Computed values

r2SCAN run on MgHfCu4Zn2 (P4/mmm) finished: ρ = 8.678 g/cm³, mean NN distance = 2.626 angstrom, cell parameter a = 4.309 angstrom, lattice parameter c = 6.056 angstrom, ⟨dNN⟩ (Cu site, 8-fold coordination) = 2.633 angstrom
r2SCAN run on Ga3Al2N2As3 (I-4m2) finished: atomic volume = 17.2 Å³/atom